Computed values

When TlSbS$_{2}$ (C2/c) is calculated with DFT (PBE), the calculated band gap is 1.3 eV. In experiments on TlSbS2 (P-1), the band gap is 1.54 eV (300 K, indirect, electroabsorption).